TiPt5Au3 (Imm2)
functional: SevenNet-0 (machine-learned potential)
polycrystalline transverse sound velocity: 1.293 km/s
Debye temperature from elastic constants: 172.7 K

WMo3P6Sb2 (Cm, monoclinic)
functional: GGA-PBEsol
polycrystalline transverse sound velocity: 3.795 km/s
Debye temperature from elastic constants: 496.7 K

Ni6Au2Sn7Pb5 (Pm, monoclinic)
functional: PET-OMat-S (machine-learned potential)
polycrystalline transverse sound velocity: 1.607 km/s
Debye temperature from elastic constants: 192.6 K

Zn2Cd4S5Se (P1, triclinic)
functional: r²SCAN
polycrystalline transverse sound velocity: 2.112 km/s
Debye temperature from elastic constants: 245.8 K

RaBiO2I (Cmcm, orthorhombic)
functional: GGA-PBEsol
polycrystalline transverse sound velocity: 1.468 km/s
Debye temperature from elastic constants: 165.0 K

Ca4Ru4BC3 (I4mm, tetragonal)
functional: GGA-PBEsol
polycrystalline transverse sound velocity: 2.981 km/s
Debye temperature from elastic constants: 369.4 K

Ba4MnCuSi6 (Fmm2)
functional: SevenNet-0 (machine-learned potential)
remark: not the ground state
polycrystalline transverse sound velocity: 2.122 km/s
Debye temperature from elastic constants: 238.9 K

SrCaMg4Al4N8 (P1)
functional: PET-OMAD-S (machine-learned potential)
polycrystalline transverse sound velocity: 4.688 km/s
Debye temperature from elastic constants: 674.2 K

TaTiRu4Rh2Al4 (I4mm)
functional: MACE-MPA-0 (machine-learned potential)
polycrystalline transverse sound velocity: 3.404 km/s
Debye temperature from elastic constants: 466.4 K

Rh3Cu3Ni2 (Amm2)
functional: SevenNet-l3i5 (machine-learned potential)
polycrystalline transverse sound velocity: 2.347 km/s
Debye temperature from elastic constants: 338.0 K

Ga6In2As7Sb (Cm)
functional: PET-OMAD-S (machine-learned potential)
polycrystalline transverse sound velocity: 2.384 km/s
Debye temperature from elastic constants: 271.2 K

Sc6O3N2 (C2/m, monoclinic)
functional: r²SCAN
polycrystalline transverse sound velocity: 5.099 km/s
Debye temperature from elastic constants: 728.9 K

Cd3Zn2SeTe4 (Imm2, orthorhombic)
functional: GGA-PBEsol
polycrystalline transverse sound velocity: 1.732 km/s
Debye temperature from elastic constants: 185.6 K

Li2AgAsSe3S (Cm, monoclinic)
functional: PET-MAD-S 1.6 (machine-learned potential)
polycrystalline transverse sound velocity: 1.729 km/s
Debye temperature from elastic constants: 202.5 K

HfTa3Sb4 (R3, rhombohedral)
functional: PET-OMat-S (machine-learned potential)
polycrystalline transverse sound velocity: 2.114 km/s
Debye temperature from elastic constants: 256.7 K

AgAuO3 (Cc, monoclinic)
functional: SevenNet-l3i5 (machine-learned potential)
polycrystalline transverse sound velocity: 1.871 km/s
Debye temperature from elastic constants: 259.7 K

Ca2LaYAl4Si4 (C2/m, monoclinic)
functional: SevenNet-0 (machine-learned potential)
polycrystalline transverse sound velocity: 2.635 km/s
Debye temperature from elastic constants: 312.8 K

ZrMnZn2Cu2 (Imm2, orthorhombic)
functional: GGA-PBEsol
polycrystalline transverse sound velocity: 2.922 km/s
Debye temperature from elastic constants: 403.2 K

Ba2Ir2Al7In (P2/m, monoclinic)
functional: GGA-PBEsol
polycrystalline transverse sound velocity: 2.368 km/s
Debye temperature from elastic constants: 281.8 K

SrAgAuSnS4 (C2)
functional: PET-OMat-S+D3(BJ) (machine-learned potential)
polycrystalline transverse sound velocity: 1.415 km/s
Debye temperature from elastic constants: 164.7 K

LaPdRh3Hg (R3m)
functional: MACE-MPA-0 (machine-learned potential)
polycrystalline transverse sound velocity: 1.779 km/s
Debye temperature from elastic constants: 224.7 K

PtAuAg2 (C2/m)
functional: GGA-PBEsol
polycrystalline transverse sound velocity: 1.692 km/s
Debye temperature from elastic constants: 224.8 K

La2Ir2ZnPd (C2/m, monoclinic)
functional: r²SCAN
polycrystalline transverse sound velocity: 1.888 km/s
Debye temperature from elastic constants: 235.8 K

Rh2Co (P-3m1, trigonal)
functional: GGA-PBEsol
polycrystalline transverse sound velocity: 3.590 km/s
Debye temperature from elastic constants: 510.2 K

Ag2In2STeSe2 (C2, monoclinic)
functional: GGA-PBEsol
polycrystalline transverse sound velocity: 1.604 km/s
Debye temperature from elastic constants: 178.1 K

La4Cs4SeS3Te4 (R3m, rhombohedral)
functional: GGA-PBEsol
polycrystalline transverse sound velocity: 1.856 km/s
Debye temperature from elastic constants: 185.1 K

Be3HgTeS3 (R3m, rhombohedral)
functional: MACE-MPA-0 (machine-learned potential)
polycrystalline transverse sound velocity: 2.513 km/s
Debye temperature from elastic constants: 311.0 K

MnNiCo6B4 (Amm2, orthorhombic)
functional: MACE-MPA-0 (machine-learned potential)
polycrystalline transverse sound velocity: 3.794 km/s
Debye temperature from elastic constants: 611.5 K

Cu12Ga3Ge (Fmm2)
functional: PET-OMAD-S (machine-learned potential)
polycrystalline transverse sound velocity: 2.274 km/s
Debye temperature from elastic constants: 331.6 K

BaPbTiNbO6 (I4/mmm, tetragonal)
functional: MACE-MPA-0 (machine-learned potential)
polycrystalline transverse sound velocity: 3.257 km/s
Debye temperature from elastic constants: 453.5 K

WB4 (tungsten tetraboride) (Immm, orthorhombic)
functional: GGA-PBEsol
polycrystalline transverse sound velocity: 5.378 km/s
Debye temperature from elastic constants: 865.0 K

Zn3CdSSe2Te (Pm, monoclinic)
functional: PET-OMAD-S (machine-learned potential)
polycrystalline transverse sound velocity: 2.057 km/s
Debye temperature from elastic constants: 236.8 K